formula & system & theory & remark & O 1s BE (vs. E$_{vac}$ of the adsorbate-free surface, one-point calibration to experiment) [eV] & oxygen 1s core-electron binding energy shift (ΔCEBE) from the same level in the substrate [eV] \\
\hline
(101) face of alpha-cristobalite SiO$_{2}$ carrying 4.9 hydroxyls per square nanometre as single silanols & surface O atom (bonded to H and Si, and to Al of the adsorbate; donating an H bond to O; level with the adsorbate-free surface's top heavy atom) beside intact adsorbed Al(OMe)3, θ = 0.61 nm⁻² & PBEsol ΔSCF on r2SCAN+rVV10 geometries & its lab check passed, but had no case like this & 539.89 & 1.95 \\